Calculated properties

Calculations on the recoil ejection of SiF from the surface of initially bare Si(100), with buckled dimers (p(2×2)), then modified (added HF: 3.4 per nm²) (kick along the outward normal to the group SiF as a whole, which has 3 Si-Si bonds to the surface and whose Si lies 1.51 Å below the highest atom, 1.18 nm² cell at 0 K, one trajectory after a recoil of 8.667 eV) with r2SCAN molecular dynamics yield a force pulling the SiF fragment back toward the surface at 8.8 fs of 3.46 eV/Å, a force pulling the SiF fragment back toward the surface at 19.3 fs of 4.62 eV/Å, a force pulling the SiF fragment back toward the surface at 29.8 fs of 2.79 eV/Å, a force pulling the SiF fragment back toward the surface at 44.8 fs of 1.27 eV/Å, a force pulling the SiF fragment back toward the surface at 61.3 fs of 1.13 eV/Å and a force pulling the SiF fragment back toward the surface at 79.3 fs of 1.06 eV/Å.